Crystal	Space group	System	Theory	Remark	Result	lab value
ZrWSn2Se4S4	C2/m	biaxial ε_∥ = +1.5%, (100) plane	MS2	doubtful: the average over energy may be far from the value at the Fermi level itself, and can even change the other way	near-Fermi-level density of states (DOS, window half-width ≈ 0.4 eV) 0.421 states/eV per atom	-
NiAs-type CrSb	-	starting from the orthorhombic Pnma phase	AM05	-	near-Fermi-level density of states (DOS, window half-width ≈ 0.4 eV) 0.580 states/eV per atom; spin polarization near the Fermi level 34.33 %; largest local magnetic moment (spin contribution) 3.025 μB	ordered moment 2.7 μB (hexagonal, for Cr, neutron diffraction)